Cu7Sn3 (space group C2/m) | DFT (LDA) | density of states within about 0.2 eV of the Fermi level 0.304 states/eV per atom
Au₄Mg₃ (space group #71) | HSEsol | density of states within about 0.2 eV of the Fermi level 0.255 states/eV per atom
MgZr₄N₅ (space group #71), +3% equibiaxial strain in (001) | r2SCAN+SOC | density of states within about 0.2 eV of the Fermi level 0.254 states/eV per atom | energy relative to the unstrained cell 32.60 meV/atom | mean in-plane stress, positive in tension 14.16 GPa
ErZn₅ (space group #191) | DFT (r2SCAN) | density of states within about 0.2 eV of the Fermi level 0.899 states/eV per atom | spin polarisation near the Fermi level -68.57 % | largest spin moment on one atom 2.740 μB
SnPt₂STe₄Se (space group #8), +4.5% shear, axes [001] and [010] | DFT (LDA) | density of states within about 0.2 eV of the Fermi level 0.209 states/eV per atom
RuAg₂Cu₃ (space group #156), +2.4% equibiaxial strain in (0001) | vdW-DF-C09 | density of states within about 0.2 eV of the Fermi level 0.654 states/eV per atom | spin polarisation near the Fermi level 2.06 %
NiCuAl (space group Imma), at 4.5 GPa | v2-sregTM | density of states within about 0.2 eV of the Fermi level 0.495 states/eV per atom
Rh₅Cu₃ (space group #65) | hybrid DFT (HSE06) | density of states within about 0.2 eV of the Fermi level 0.745 states/eV per atom | shear modulus (Hill average) 87.25 GPa | Young's modulus (Hill average) 230.4 GPa | Poisson's ratio (Hill average) 0.321 | longitudinal speed of sound in a polycrystal 5.433 km/s | transverse speed of sound in a polycrystal 2.792 km/s
YTiF₆ (space group #225), -1% equibiaxial strain in (110) | DFT (PBEsol) | density of states within about 0.2 eV of the Fermi level 0.862 states/eV per atom | spin polarisation near the Fermi level 100 % | largest spin moment on one atom 0.678 μB | energy relative to the unstrained cell 1.521 meV/atom | mean in-plane stress, positive in tension -1.477 GPa
V2Fe3Al (space group P4/mmm) | MGGAC | density of states within about 0.2 eV of the Fermi level 0.602 states/eV per atom | spin polarisation near the Fermi level 65.36 % | largest spin moment on one atom 1.636 μB
BeCu₃S₄ (space group #215) | N12 | density of states within about 0.2 eV of the Fermi level 0.558 states/eV per atom | shear modulus (Hill average) 33.51 GPa | Young's modulus (Hill average) 90.02 GPa | elastic constant C11 127.5 GPa | elastic constant C12 79.75 GPa | elastic constant C44 42.08 GPa
MgRh₄CoGa₂ (space group #123) | v2-sregTM | density of states within about 0.2 eV of the Fermi level 0.705 states/eV per atom | spin polarisation near the Fermi level -30.52 % | largest spin moment on one atom 1.977 μB